Calculated properties

reaction Nb(CH3NCH2)(N(CH3)2)* → Nb(N(CH3)2)* + CH3NCH2* on Si-terminated NbSi2(10-12) / optB88-vdW//rev-vdW-DF2 (remark: the same calculation in rev-vdW-DF2 missed its lab check; the saddle has no imaginary mode on a rigid slab) / activation barrier from the adsorbed reactant 1.18 eV